Task: estimate the r2SCAN+D3(BJ) result for rock-salt zinc sulphide (Fm-3m, No. 225) ((001)-plane biaxial strain: -0.8%).
Answer: energy relative to the unstrained structure 1.316 meV atom⁻¹ and mean in-plane stress σ<sub>∥</sub> (positive = tensile) -1.432 GPa

Task: estimate the SevenNet-l3i5 (machine-learned potential) result for Ru<sub>5</sub>NiSi<sub>6</sub> (ruthenium nickel silicide) (C2/m, No. 12) (-1% strain applied along the [010] axis).
Answer: energy relative to the unstrained structure 0.747 meV atom⁻¹ and σ<sub>uniaxial</sub> (tensile > 0) -1.913 GPa

Q: What does PBEsol give for ferroelectric lithium tantalate (R3c, No. 161) ([0001], [11-20] shear strain component = +2.25%)?
A: The energy relative to the unstrained structure is 1.604 meV atom⁻¹ and the shear component of the stress tensor is 2.178 GPa.

Q: What does PBEsol give for Cs<sub>3</sub>NaTe<sub>4</sub> (cesium sodium telluride) (Immm, No. 71) (-1.6% strain applied along the [001] axis)?
A: The energy relative to the unstrained structure is 0.906 meV atom⁻¹ and the σ<sub>uniaxial</sub> (tensile > 0) is -0.352 GPa.